Formula, Case, Method, Remark, Initial-state indium 1s core-electron binding energy minus its mean value in the film without defects [eV], Initial-state In 1s core-level shift (CLS) from the same atom's binding energy in the pristine structure [eV]
InGaZnO4 in the amorphous state, "In atom (neighbours O at 2.07, 2.09, 2.18, 2.23 and 2.59 Å; H at 1.83 Å; nearest metal Ga at 3.11 Å; 1.83 Å from the defect) at interstitial H (charge -1; as H on metal; nearest metals In at 1.8 Å, Zn at 2.0 Å, In at 2.2 Å, In at 2.7 Å and Zn at 2.8 Å)", r²SCAN, "not checked against measurements; a learned potential made the glass; usually not the lowest form at this charge; without the cell's charged background, about 0.2 eV higher per unit of positive charge; with the core hole its sign may differ", -0.35, -0.27